Calculated properties

We ran DFT-HSE06 on the (010) facet of WCo<sub>5</sub>Pt<sub>6</sub> (Cmmm, No. 65) (11.3 Å thick film) (remark: doubtful: it includes the strain energy of another functional's geometry) and found that its γ<sub>surf</sub> is 2.04 J m⁻².